PBE saddle and defect formation energies gives Al with 0.11% Ni, 200 nm grains and Σ5(310) boundaries an activation energy for host-metal diffusion in the solute-covered grain boundary of 1.07 eV.
PBE saddle and defect formation energies predicts that Al with 0.3% Ca, 46 nm grains and Σ5(310) boundaries has an activation energy for host-metal diffusion in the solute-covered grain boundary of 0.984 eV.
PBE with saddles predicts that 40 nm grain size Cu–0.3% Ag with Σ5(310) CSL boundaries has an activation energy for host-metal diffusion in the solute-covered grain boundary of 1.18 eV, a solute retained in the grain interiors of 0.021 at%, an energy of the segregated relative to the unsegregated state of -0.693 eV and a log10(lifetime in hrs) of 4.70.
GGA-PBE predicts that 20 nm grain size Cu–0.35% Zr with Σ5(310) CSL boundaries has an activation energy for host-metal diffusion in the solute-covered grain boundary of 1.36 eV and an energy of the segregated relative to the unsegregated state of -1.80 eV.